Computed values

GGA-PBEsol gives a sheet of Al3GaTe2SeS an energy of mixing from Ga4Te2SeS and Al4Te2SeS as such sheets of -7.947 meV/atom.